DFT results

crystal  space group  theory  result
LaTa2N4  Cmcm  DFT (r2SCAN)  average atomic basin volume of lanthanum from Bader analysis 16.7 Å3; average atomic basin volume of tantalum from Bader analysis 10.3 Å3; average atomic basin volume of nitrogen from Bader analysis 12.4 Å3
BaU2Te5  I4/mcm  r2SCAN+rVV10  average atomic basin volume of barium from Bader analysis 27.7 Å3; average atomic basin volume of uranium from Bader analysis 21.9 Å3; average atomic basin volume of tellurium from Bader analysis 37.8 Å3
Ba7Pt5  C2/m  DFT (r2SCAN)  average atomic basin volume of barium from Bader analysis 31.0 Å3; average atomic basin volume of platinum from Bader analysis 41.8 Å3
SrTeS3  P212121  r2SCAN+rVV10  average atomic basin volume of strontium from Bader analysis 19.0 Å3; average atomic basin volume of tellurium from Bader analysis 21.8 Å3; average atomic basin volume of sulfur from Bader analysis 28.1 Å3
Ti (titanium)  Fmmm  DFT (r2SCAN)  average atomic basin volume of titanium from Bader analysis 17.6 Å3
Y3RhPd2Sn3  P-62m  DFT (r2SCAN)  average atomic basin volume of yttrium from Bader analysis 15.5 Å3; average atomic basin volume of rhodium from Bader analysis 21.3 Å3; average atomic basin volume of palladium from Bader analysis 25.6 Å3; average atomic basin volume of tin from Bader analysis 24.5 Å3
SrRhSi2  Cmcm  DFT (r2SCAN)  average atomic basin volume of strontium from Bader analysis 19.2 Å3; average atomic basin volume of rhodium from Bader analysis 21.6 Å3; average atomic basin volume of silicon from Bader analysis 19.5 Å3
Rb2SiSe4  C2/m  r2SCAN+rVV10  average atomic basin volume of rubidium from Bader analysis 29.1 Å3; average atomic basin volume of silicon from Bader analysis 8.3 Å3; average atomic basin volume of selenium from Bader analysis 39.0 Å3
CaFeP2O7  P21/c  r2SCAN+U  average atomic basin volume of calcium from Bader analysis 12.3 Å3; average atomic basin volume of iron from Bader analysis 10.6 Å3; average atomic basin volume of phosphorus from Bader analysis 2.7 Å3; average atomic basin volume of oxygen from Bader analysis 15.0 Å3
PuRhHg  Cmcm  DFT (r2SCAN)  average atomic basin volume of plutonium from Bader analysis 20.6 Å3; average atomic basin volume of rhodium from Bader analysis 19.9 Å3; average atomic basin volume of mercury from Bader analysis 24.9 Å3
Na2BO2(OH)  Pnma  DFT (r2SCAN)  average atomic basin volume of sodium from Bader analysis 8.5 Å3; average atomic basin volume of hydrogen from Bader analysis 1.3 Å3; average atomic basin volume of boron from Bader analysis 1.7 Å3; average atomic basin volume of oxygen from Bader analysis 17.7 Å3
Y5Ag4Al  P4/mmm  DFT (r2SCAN)  average atomic basin volume of yttrium from Bader analysis 17.3 Å3; average atomic basin volume of silver from Bader analysis 30.2 Å3; average atomic basin volume of aluminum from Bader analysis 30.2 Å3
Ra2AmB6O12  R-3  DFT (r2SCAN)  average atomic basin volume of radium from Bader analysis 29.0 Å3; average atomic basin volume of americium from Bader analysis 21.8 Å3; average atomic basin volume of boron from Bader analysis 1.7 Å3; average atomic basin volume of oxygen from Bader analysis 16.6 Å3
SrCuZnGa  R3m  DFT (r2SCAN)  average atomic basin volume of strontium from Bader analysis 21.9 Å3; average atomic basin volume of copper from Bader analysis 20.1 Å3; average atomic basin volume of zinc from Bader analysis 20.0 Å3; average atomic basin volume of gallium from Bader analysis 25.4 Å3
Cs2Li2NpS4  C2/m  r2SCAN+rVV10  average atomic basin volume of cesium from Bader analysis 36.0 Å3; average atomic basin volume of lithium from Bader analysis 3.5 Å3; average atomic basin volume of neptunium from Bader analysis 19.3 Å3; average atomic basin volume of sulfur from Bader analysis 33.4 Å3
BaAgBr3  C2/m  r2SCAN+rVV10  average atomic basin volume of silver from Bader analysis 24.1 Å3; average atomic basin volume of barium from Bader analysis 27.3 Å3; average atomic basin volume of bromine from Bader analysis 36.0 Å3
C14H15NO3  P21  r2SCAN+rVV10  average atomic basin volume of carbon from Bader analysis 9.5 Å3; average atomic basin volume of hydrogen from Bader analysis 6.5 Å3; average atomic basin volume of oxygen from Bader analysis 16.4 Å3; average atomic basin volume of nitrogen from Bader analysis 10.4 Å3
La4GePSe2  P2/m  r2SCAN+rVV10  average atomic basin volume of lanthanum from Bader analysis 23.3 Å3; average atomic basin volume of germanium from Bader analysis 35.5 Å3; average atomic basin volume of phosphorus from Bader analysis 33.1 Å3; average atomic basin volume of selenium from Bader analysis 34.3 Å3
Ca2SiS4 (calcium thiosilicate)  P21  DFT (r2SCAN)  average atomic basin volume of calcium from Bader analysis 13.8 Å3; average atomic basin volume of silicon from Bader analysis 5.4 Å3; average atomic basin volume of sulfur from Bader analysis 31.0 Å3
TiCoRuAl  F-43m  DFT (r2SCAN)  average atomic basin volume of titanium from Bader analysis 8.8 Å3; average atomic basin volume of cobalt from Bader analysis 15.5 Å3; average atomic basin volume of ruthenium from Bader analysis 21.7 Å3; average atomic basin volume of aluminum from Bader analysis 5.8 Å3
PbCuPdF6  C2  r2SCAN+U  average atomic basin volume of lead from Bader analysis 22.7 Å3; average atomic basin volume of copper from Bader analysis 9.4 Å3; average atomic basin volume of palladium from Bader analysis 17.7 Å3; average atomic basin volume of fluorine from Bader analysis 15.1 Å3
CoMn4O8  C2/m  r2SCAN+U  average atomic basin volume of cobalt from Bader analysis 7.4 Å3; average atomic basin volume of manganese from Bader analysis 8.0 Å3; average atomic basin volume of oxygen from Bader analysis 13.4 Å3
CaLa2Al  P4/mmm  DFT (r2SCAN)  average atomic basin volume of calcium from Bader analysis 29.7 Å3; average atomic basin volume of lanthanum from Bader analysis 38.8 Å3; average atomic basin volume of aluminum from Bader analysis 33.1 Å3
BaMg2Si2  P21/m  DFT (r2SCAN)  average atomic basin volume of barium from Bader analysis 27.8 Å3; average atomic basin volume of magnesium from Bader analysis 7.6 Å3; average atomic basin volume of silicon from Bader analysis 39.1 Å3
Zr2GeAs  R-3m  DFT (r2SCAN)  average atomic basin volume of zirconium from Bader analysis 14.7 Å3; average atomic basin volume of germanium from Bader analysis 26.0 Å3; average atomic basin volume of arsenic from Bader analysis 26.4 Å3
RaAc2MnS5  I4/mcm  r2SCAN+rVV10  average atomic basin volume of radium from Bader analysis 30.6 Å3; average atomic basin volume of manganese from Bader analysis 13.1 Å3; average atomic basin volume of actinium from Bader analysis 23.4 Å3; average atomic basin volume of sulfur from Bader analysis 29.3 Å3
Sr2Ga3Sn  Fmmm  DFT (r2SCAN)  average atomic basin volume of strontium from Bader analysis 21.2 Å3; average atomic basin volume of gallium from Bader analysis 27.8 Å3; average atomic basin volume of tin from Bader analysis 37.2 Å3
Ba3Mg2Al7  R-3m  DFT (r2SCAN)  average atomic basin volume of barium from Bader analysis 27.3 Å3; average atomic basin volume of magnesium from Bader analysis 8.4 Å3; average atomic basin volume of aluminum from Bader analysis 28.5 Å3
LiMgRhH6  P-43m  DFT (r2SCAN)  average atomic basin volume of lithium from Bader analysis 3.7 Å3; average atomic basin volume of magnesium from Bader analysis 5.6 Å3; average atomic basin volume of rhodium from Bader analysis 18.2 Å3; average atomic basin volume of hydrogen from Bader analysis 7.4 Å3
RuPdIn2  P4/mmm  DFT (r2SCAN)  average atomic basin volume of ruthenium from Bader analysis 18.2 Å3; average atomic basin volume of palladium from Bader analysis 18.3 Å3; average atomic basin volume of indium from Bader analysis 15.5 Å3
Ni3Zn  C2/m  DFT (r2SCAN)  average atomic basin volume of nickel from Bader analysis 11.1 Å3; average atomic basin volume of zinc from Bader analysis 10.7 Å3
Mn(SO4)F  C2/c  r2SCAN+U  average atomic basin volume of manganese from Bader analysis 7.7 Å3; average atomic basin volume of sulfur from Bader analysis 3.4 Å3; average atomic basin volume of oxygen from Bader analysis 14.4 Å3; average atomic basin volume of fluorine from Bader analysis 13.8 Å3